## Sn2O2Br [I4/mmm]
r²SCAN+rVV10 results
compression modulus: 62 GPa